DFT results

formula  symmetry  system  method  remark  result
AlSb  -  hydrogen at an interstitial site (H_i), charge -1  PBEsol (partly with r2SCAN force constants) + T-matrix  not checked against measurements; the defect's scattering is probably a little low; a weak resonance can come from the cell's size  frequency of resonant phonon scattering 2.8 THz
two-atom system of uncharged Zn and Sb in free space  -  lowest electronic state found  scalar-relativistic r2SCAN  -  energy separation of the two lowest-lying electronic configurations found at an internuclear distance of 2.2 Å 0.19 eV; energy separation of the two lowest-lying electronic configurations found at an internuclear distance of 2.4 Å 0.20 eV; energy separation of the two lowest-lying electronic configurations found at an internuclear distance of 2.6 Å 0.52 eV
one Cd interstitial in carbon-doped oxide (SiCOH) with one in four bridges being CH2  -  charge 0, mean over cells' lowest sites  DD-PBE0 on r2SCAN geometries  not checked against measurements; the glass is a bond-switching model  incorporation energy relative to an isolated Cd atom 0.07 eV
TiSi2  Fddd  interstitial N, with a the shortest axis and c the longest  r²SCAN  -  relaxation volume V_rel calculated with a supercell of 192 lattice sites 10.0 Å3; shortest defect–Si distance 1.74 angstrom; Bader charge of the N defect atom -2.22 e
InEt3 adsorbed on bare β-Ga2O3(010)  -  coverage 0.73 per nm², reacted: split into InC4H10 (on O) and C2H5 (on Ga), 1 In-C bond opened  r2SCAN+rVV10  not checked against measurements; the surface is metastable, as it has a lower form; other products may be lower  energy change on reactive adsorption of the gas-phase molecule (negative if exothermic) -4.00 eV
the gas-phase dissociation Nb(OEt) → Nb + OEt  -  -  PBE0-D3(BJ)//ωB97X-D3(BJ)  not checked against measurements; a structure keeps a stray imaginary mode  bond cleavage energy at 0 K 4.01 eV
4H-SiC  -  cobalt at an interstitial site (Co_i), net spin 2 μB at charge +1 and 1 μB at charge 0, in a metastable form at charge 0  r²SCAN  one charge is never the lowest (negative U); one vibration describes it poorly; such barriers missed their lab check, and real ones can be far lower  classical barrier to hole trapping by the defect in charge state 0, from configuration-coordinate curves 0.99 eV
transition state of the gas-phase ligand exchange Ir(acac)(CO)2 + AlCl3 → IrCl(CO)2 + Al(acac)Cl2  -  singlet path, step 1 of 2; acac: acetylacetonate  ωB97X-D3(BJ)  -  imaginary-mode wavenumber (magnitude) 74 cm-1; net charge of the first reactant fragment from Hirshfeld population analysis 0.23 e
amorphous Si3N4, surface groups: 4.3 NH2/nm² + 4.3 NH/nm²  -  H2 adsorbed on a full inhibitor layer of methanesulfonic acid (bound by MeSO3H + NH2* → CH3SO3* + NH3; 3.4 per nm²), 1.16 nm² cell, gas at 10 Pa  transition-state theory on ωB97M-V//r2SCAN+rVV10  r2SCAN+rVV10 missed its lab check on layers' densities and losses; one patch of a glass that a learned potential made; the slab has a lower form  log10 of the equilibrium fractional coverage by the intact molecule at 250 °C, ignoring reactions -7.6
two-atom system of uncharged V and Rb in free space  -  lowest electronic state found, relative to the separate atoms  scalar-relativistic LDA  not checked against measurements  energy relative to the separated atoms at R = 1.2 Å 52.17 eV; energy relative to the separated atoms at R = 1.3 Å 34.22 eV; energy relative to the separated atoms at R = 1.4 Å 22.39 eV; energy relative to the separated atoms at R = 1.5 Å 14.50 eV; energy relative to the separated atoms at R = 1.6 Å 9.229 eV; energy relative to the separated atoms at R = 1.8 Å 3.482 eV
two-atom system of uncharged F and Cd in free space  -  lowest electronic state found, classical scattering by the repulsive part of the potential, by centre-of-mass energy  scalar-relativistic r2SCAN  not checked against measurements  cross section for momentum transfer at an energy of 100 eV 3.11 Å²; cross section for momentum transfer at an energy of 300 eV 1.83 Å²; cross section for momentum transfer at an energy of 1000 eV 0.917 Å²; cross section for momentum transfer at an energy of 3000 eV 0.425 Å²
clean Ag(111)  -  ordered monolayer of the thiol C12H10S (R-SH → RS* + ½ H2, R = biphenyl-4-yl)  optB88-vdW on rev-vdW-DF2 geometries  not checked against measurements; without the metal adatoms that real thiolates bind; a small difference, which magnifies errors  incremental reaction energy per added molecule (3.47 → 3.97 nm⁻², negative if exothermic) -1.4 eV; incremental reaction energy per added molecule (3.97 → 4.63 nm⁻², negative if exothermic) -1.4 eV
dissociation of adsorbed CH2CHCH into adsorbed CH2CHC and H on the Co/Si-terminated CoSi(100) surface  -  -  optB88-vdW//rev-vdW-DF2  the same calculation in rev-vdW-DF2 missed its lab check  activation energy from the adsorbed reactant 0.96 eV
Sr2Pd2Al  No. 43  r2SCAN structure, axes c < a < b  PBEsol  -  Sharvin conductance per unit area through the (111) plane 0.232 ×10¹⁵ S/m²
oxygen vacancy near the a-HfO2/a-Al2O3 interface  -  5.1 Å into the amorphous Al2O3 from interface 2, at a site bonded to 3 Al  TASK  one site in one model; not converged with the cell's size; a lower structure may be missing; the same calculation in HSE06 missed its lab check  effective U for charge state +1 -0.99 eV
CdI2-type CoBr2  -  -  rev-vdW-DF2  not checked against measurements; open d shells are described poorly without a U  enthalpy of formation at 298 K from solid Co and Br2 gas at 1 bar (harmonic approximation) -0.480 eV/atom
reaction Mo(PhMe)2* + O* → Mo(PhMe)* + cyclo[C(CH3)(O)CHCHCHCHCH]* on Mo(110)  -  -  harmonic transition-state theory on r2SCAN+rVV10//rev-vdW-DF2  the same calculation in rev-vdW-DF2 missed its lab check on barriers; the path may rise further; only an estimate, as no saddle converged  log10 of the forward rate constant in site⁻¹ s⁻¹ at 200 °C and unit coverages -0.4; log10 of the forward rate constant in site⁻¹ s⁻¹ at 300 °C and unit coverages 1.7; log10 of the forward rate constant in site⁻¹ s⁻¹ at 400 °C and unit coverages 3.2; 300 °C reverse rate constant per site at unit coverages, log10(k/s⁻¹) -12.2
wurtzite aluminum nitride  P6$_{3}$mc  substitutional bismuth on the aluminum site  G₀W₀@r2SCAN + r2SCAN relaxation energies  spin-orbit coupling matters here, and is left out; an unsure finite-size correction; the host's gap may be too narrow; not converged with the cell's size; not checked against measurements  (2+/+) thermodynamic transition level above the valence band edge 2.11 eV
clean Co(0001)  -  Hf atom (in Cl3Hf; bonded to 3 Cl, and to 2 Co of the surface) of the adsorbed product of the step HfCl4 → HfCl3* + Cl*, coverage 1.19 per nm²  PBEsol ΔSCF on r2SCAN+rVV10 geometries  not checked against measurements; the product may have lower forms; less sure for a transition metal in a compound  Hf 4f7/2 CLS relative to Hf coordinated to 4 Cl in an isolated HfCl4 molecule, with the pre-adsorption surface work function added -3.24 eV
planar-constrained hexagonal h-AlN doped with Ge on 18.8% of cation sites and charge-balanced by 6.25% cation vacancies  -  stress-free, one quasi-random Al36Ge9N48 cell  r2SCAN+rVV10  -  effective coordination number (ECN) of Al 4.4; mean bond distance of Al to its bonded neighbours 1.931 angstrom; effective coordination number (ECN) of Ge 4.2; mean bond distance of Ge to its bonded neighbours 1.896 angstrom; effective coordination number (ECN) of N 4.1; mean bond distance of N to its bonded neighbours 1.924 angstrom
a fault with a vector of about [0.44 -0.38 0.5], which began as the Ni-rich antiphase boundary on (2 1 0) with displacement vector 1/2[1 -1 1] in CsCl-type NiAl  -  -  r²SCAN  not checked against measurements; it slid to another displacement vector as it relaxed  areal energy of the APB, μ_Al equal to the energy per atom of elemental Al 1.638 J/m2
Ni2Al3  No. 164  0.2 at.% excess Al  r2SCAN + dilute-defect thermodynamics  this method missed its lab check on diffusion in compounds; a lower path may exist  Ea = E_f + Em for diffusion in the ab plane mediated by Al antisite-vacancy pairs at 300 °C, effective value 2.68 eV; Ea = E_f + Em for diffusion in the ab plane mediated by Ni antisite-vacancy pairs at 300 °C, effective value 7.49 eV; effective Ea of diffusion by the divacancy mechanism at 300 °C, basal plane, sum of formation and migration energies 4.63 eV
Ga dangling bond (backed by three N) with Si in place of the Ga near the interface of Al2O3 on Al0.25Ga0.75N(0001)  -  0.8 Å into the Al0.25Ga0.75N from interface 1, the Ga face, (0001), of Al0.25Ga0.75N against Al2O3  HISS  one site in one model; the same calculation in HSE06 missed its lab check  defect transition level (+1/0) above EV of Al0.25Ga0.75N 3.25 eV
gas-phase dissociation Ti(NCO)(OMe)3 → Ti(NCO)(OMe)2 + OCH3  -  -  PBE0-D3(BJ)//ωB97X-D3(BJ)  not checked against measurements  bond cleavage energy at 0 K 3.87 eV
a-InGaZnO4 (low density, 5.53 g/cc)  -  Zn atom (neighbours O at 1.95 and 2.02 Å; H at 1.75 Å; nearest metal In at 2.54 Å; 1.55 Å from the defect) at an O vacancy holding one H (charge -1; as H on metal; the missing O was bonded to 2 In, 1 Ga and 1 Zn; nearest metals Zn at 1.6 Å, In at 2.0 Å, In at 2.7 Å, Ga at 3.3 Å and Zn at 3.4 Å)  r2SCAN ΔSCF  not checked against measurements; a learned potential made the glass; metals trap two of the electrons, and in HSE06 such forms are almost never as stable as charge +1; includes a lasting rearrangement of the glass; without the cell's charged background, about 0.2 eV higher per unit of positive charge  Zn 2p core-level shift (CLS) from the mean Zn binding energy in the pristine film 0.24 eV
wurtzite-structure GaN with 41.7% of its cation sites occupied by Gd  -  stress-free, one quasi-random Ga28Gd20N48 cell, uniform polarization reversal through the layered hexagonal structure  r²SCAN  the same calculation in r2SCAN+rVV10 missed its lab check; real films switch at far lower fields  intrinsic coercive field for forward switching, from the steepest slope of the energy path 31.6 MV/cm; ideal coercive field from the steepest point of the switching energy profile, backward 31.0 MV/cm
potarite (PdHg)  No. 123  r2SCAN structure  HSE06 + Boltzmann transport with a constant mean free path  the same calculation in r2SCAN missed its lab check  low-field ordinary Hall constant at 295 K for a field applied along the a direction (positive if hole-like) -0.615 ×10⁻¹⁰ m³/C; RH (ordinary, B → 0, B ∥ c, T = 295 K, negative if electron-like) 0.831 ×10⁻¹⁰ m³/C; 295 K ordinary Hall coeff. (low field, avg. over directions, − for electrons, + for holes) -0.133 ×10⁻¹⁰ m³/C
a-SiO2 with an OH site density of 4.1 sites/nm²  -  reaction [CHO2]* + HfCp(NMe2)3 → NMe2* + [CHO2]Hf(C5H5)(NMe2)2 (HfCp(NMe2)3 = (cyclopentadienyl)tris(dimethylamido)hafnium) at a full inhibitor layer of HCOOH (bound by HCOOH + OH* → CHO2* + H2O; 4.1 per nm²), 1.45 nm² cell  ωB97M-V//r2SCAN+rVV10  not checked against measurements; one patch of a glass that a learned potential made; the slab has a lower form  energy of the transition state with respect to the separated reactants 0.53 eV; barrier height measured from the adsorbed state 1.25 eV; reaction energy with the products still adsorbed, referenced to the separated reactants -0.47 eV; reaction energy between isolated reactants and isolated products -0.69 eV
amorphous gallium-zinc oxide (2:1 Ga:Zn)  -  Zn atom (bonded to 4 O; to 5 O without the defect; 2.90 Å from the defect) at interstitial H (charge -1; as a hydroxyl; nearest metals Ga at 2.4 Å, Ga at 2.4 Å, Ga at 2.5 Å, Ga at 2.5 Å and Ga at 2.6 Å)  r²SCAN  such values missed their lab check; a learned potential made the glass; metals trap two of the electrons, and in HSE06 such forms are almost never as stable as charge +1  ⁶⁷Zn quadrupole coupling C_Q (eQV_zz/h) -15.7 MHz; quadrupolar asymmetry parameter ηQ 0.47
a free-standing (-111) film of 8 cation layers cut from monoclinic (P21/c) Hf0.5Zr0.5O2  -  Hf and Zr in alternate planes, in-plane lattice relaxed, with areas as cut, bare  r2SCAN+rVV10  not checked against measurements  specific surface energy (mean of both faces) 1.41 J/m2; excess energy over the monoclinic bulk crystal (space group P21/c) 241.7 meV per cation; vacuum-level difference ΔE_vac between the two sides (absolute value) 0.05 eV
reaction ZrI4* + SiCl3* → ZrI3* + SiCl3I* on Si-terminated ZrSi2(021) (axes c < a < b)  -  -  optB88-vdW//rev-vdW-DF2  this method puts whole depositions too far uphill  ΔE_rxn (species adsorbed separately) 0.94 eV
aqueous cleavage of the Si-C bond of Si(OH)3-C≡CH (a cluster model of a low-k film, as made or after a plasma) by HF2⁻  -  3 further explicit waters, etchant at 1 mol/L, associative path  PBE0-D3(BJ)/SMD//B3LYP-D4  this method missed its lab check; the change with temperature is unreliable; B3LYP-D4 and ωB97M-V disagree, so the saddle may be misplaced  common logarithm of the transition-state theory (TST) rate per bond per second in 1 molar etchant at 80 °C 2.4